Calculated properties

| formula | case | method | remark | result |
|---|---|---|---|---|
| clean (100) surface of TiN | reaction HCOOH → CHO2* + H* (by C-H scission, on the surface's metal atoms), 1.16 nm² cell, gas at 10 Pa | transition-state theory on rev-vdW-DF2//r2SCAN+rVV10 | this method missed its lab check on sticking probabilities; with estimated vibrations | Arrhenius activation energy of the reaction from the adsorbed state (250 °C) 1.17 eV; log10 of the rate constant of the reaction from the adsorbed state in s⁻¹ (250 °C) 1.4; log10 of the reverse rate constant in s⁻¹ (250 °C) 8.4; log10 of the reaction probability per collision (250 °C) -6.3 |
| model SiOCH: methylated a-SiO2, 2.8 Si-CH3 nm⁻², 1.4 OH nm⁻² | reaction O-H* + BCl3 → O-BCl2* + HCl, 1.45 nm² cell, gas at 10 Pa | transition-state theory on optB88-vdW//r2SCAN+rVV10 | r2SCAN+rVV10 missed its lab check on sticking probabilities; one patch of a glass that a learned potential made; the slab may have a lower form | Arrhenius activation energy of the reaction from the adsorbed state (250 °C) 0.41 eV; log10 of the rate constant of the reaction from the adsorbed state in s⁻¹ (250 °C) 9.1; log10 of the reverse rate constant in s⁻¹ (250 °C) 2.2; log10 of the reaction probability per collision (250 °C) -4.5 |
| a-Al2O3 (7.2 OH/nm²) | reaction Mo(CO)6 → Mo(CO)5* + CO at a full inhibitor layer of pyridine (bound by pyridine → pyridine*; 0.9 per nm²), 1.11 nm² cell, gas at 10 Pa | transition-state theory on rev-vdW-DF2//r2SCAN+rVV10 | not checked against measurements; one patch of a glass that a learned potential made; the slab has a lower form; with estimated vibrations | Arrhenius activation energy of the reaction from the adsorbed state (250 °C) 1.06 eV; log10 of the rate constant of the reaction from the adsorbed state in s⁻¹ (250 °C) 2.0; log10 of the reverse rate constant in s⁻¹ (250 °C) 7.3; log10 of the reaction probability per collision (250 °C) -8.7 |
| clean (0001) facet of Ru | reaction MoCl5 → MoCl4* + Cl* at a full inhibitor layer of (dimethylamino)trimethylsilane (bound by SiMe3(NMe2) → SiC5H14N* + ½ H2; 1.9 per nm²), 1.57 nm² cell, gas at 10 Pa | transition-state theory on optB88-vdW//r2SCAN+rVV10 | not checked against measurements; the inhibitors move aside, over an unknown barrier; with estimated vibrations | Arrhenius activation energy of the reaction from the adsorbed state (400 °C) 0.17 eV; log10 of the rate constant of the reaction from the adsorbed state in s⁻¹ (400 °C) 12.0; log10 of the reverse rate constant in s⁻¹ (400 °C) 10.1; log10 of the forward rate per site in s⁻¹, ignoring the reverse reaction (400 °C) 4.1 |
| a-HfO2 (6.7 OH/nm²) | reaction O-H* + Ru(EtCp)(dmpd) → O-Ru(EtCp)* + Hdmpd (Ru(EtCp)(dmpd) = (2,4-dimethylpentadienyl)(ethylcyclopentadienyl)ruthenium), 1.19 nm² cell, gas at 10 Pa | transition-state theory on HSE06-D3(BJ)//r2SCAN+rVV10 | r2SCAN+rVV10 missed its lab check on sticking probabilities; one patch of a glass that a learned potential made | Arrhenius activation energy of the reaction from the adsorbed state (250 °C) 1.54 eV; log10 of the rate constant of the reaction from the adsorbed state in s⁻¹ (250 °C) -2.9; log10 of the reverse rate constant in s⁻¹ (250 °C) 7.7; log10 of the reaction probability per collision (250 °C) -6.4 |
| a-Si3N4 with 4.3 NH2/nm² and 4.3 NH/nm² | reaction N-H* + Hf(OtBu)4 → N-Hf(OtBu)3* + tBuOH (Hf(OtBu)4 = tetrakis(tert-butoxo)hafnium), 2.33 nm² cell, gas at 10 Pa | transition-state theory on rev-vdW-DF2//r2SCAN+rVV10 | this method missed its lab check on sticking probabilities; its edge-sharing tetrahedra may be unusually reactive; one patch of a glass that a learned potential made; the slab has a lower form | Arrhenius activation energy of the reaction from the adsorbed state (250 °C) 0.38 eV; log10 of the rate constant of the reaction from the adsorbed state in s⁻¹ (250 °C) 9.6; log10 of the reverse rate constant in s⁻¹ (250 °C) 10.0; log10 of the reaction probability per collision (250 °C) -4.6 |
| clean (111) facet of Cu | reaction C2H5* + H2O → C2H6 + OH* at a full inhibitor layer of iodoethane (bound by EtI → C2H5* + I*; 2.7 per nm²), 1.48 nm² cell, gas at 10 Pa | transition-state theory on optB88-vdW//r2SCAN+rVV10 | r2SCAN+rVV10 missed its lab check on layers' densities and losses | Arrhenius activation energy of the reaction from the adsorbed state (250 °C) 0.37 eV; log10 of the rate constant of the reaction from the adsorbed state in s⁻¹ (250 °C) 8.9; log10 of the reverse rate constant in s⁻¹ (250 °C) -3.6; Arrhenius activation energy of desorption of the gaseous product (250 °C) 0.31 eV; log10 of the rate constant of desorption of the gaseous product in s⁻¹ (250 °C) 11.0; log10 of the reaction probability per collision (250 °C) -7.4 |
| a-TiO2 (4.1 OH/nm²) | reaction OH* + aniline → NHPh* + H2O, 1.46 nm² cell, gas at 10 Pa | transition-state theory on optB88-vdW//r2SCAN+rVV10 | r2SCAN+rVV10 missed its lab check on sticking probabilities; one patch of a glass that a learned potential made | Arrhenius activation energy of the reaction from the adsorbed state (250 °C) 0.98 eV; log10 of the rate constant of the reaction from the adsorbed state in s⁻¹ (250 °C) 3.1; log10 of the reverse rate constant in s⁻¹ (250 °C) 7.5; log10 of the reaction probability per collision (250 °C) -3.0 |
| clean (110) facet of W | reaction HfCp(NMe2)3 → C11H22HfN3* + H* (by C-H scission; HfCp(NMe2)3 = (cyclopentadienyl)tris(dimethylamido)hafnium) at a full inhibitor layer of acetic acid (bound by AcOH → C2H3O2* + ½ H2; 7.4 per nm²), less one molecule per cell,, 1.48 nm² cell, gas at 10 Pa | transition-state theory on r2SCAN+rVV10 | not checked against measurements; with estimated vibrations | Arrhenius activation energy of the reaction from the adsorbed state (250 °C) 2.25 eV; log10 of the prefactor of the reaction from the adsorbed state in s⁻¹ (250 °C) 8.2; log10 of the rate constant of the reaction from the adsorbed state in s⁻¹ (250 °C) -13.4; log10 of the reaction probability per collision (250 °C) -28.7 |
| clean (110) facet of Mo | reaction Hf(NMe2)4 → C8H23HfN4* + H* (by C-H scission; Hf(NMe2)4 = tetrakis(dimethylamido)hafnium) at a full inhibitor layer of acetylacetone (enol) (bound by Hacac → C5H7O2* + ½ H2; 3.3 per nm²), 1.54 nm² cell, gas at 10 Pa | transition-state theory on rev-vdW-DF2//r2SCAN+rVV10 | not checked against measurements; with estimated vibrations | Arrhenius activation energy of the reaction from the adsorbed state (250 °C) 2.15 eV; log10 of the rate constant of the reaction from the adsorbed state in s⁻¹ (250 °C) -11.6; log10 of the reaction probability per collision (250 °C) -25.7 |